With HSE06, we obtain for P_{i} in ordered Mg0.75Cd0.25Te (space group P-43m) (an ordered alloy) a shortest P–Cd bond length, q = +1 of 2.50 angstrom, a shortest P–Te bond length, q = 0 of 2.42 angstrom and a shortest P–Cd bond length, q = -1 of 2.48 angstrom.